Compound  Space group  System  Method  Mean atomic volume [Å³ per atom]
NbPd2  #63  -  GGA-PBEsol  15.3
C4Nb7Mo  #156  -  GGA-PBEsol  13.6
NiPdZn2As2  #115  +1.5% uniaxial strain along [100]  PET-OMat-S (machine-learned potential)  16.7
Na3Ag2AuF6  C2/m  -  HSE  16.0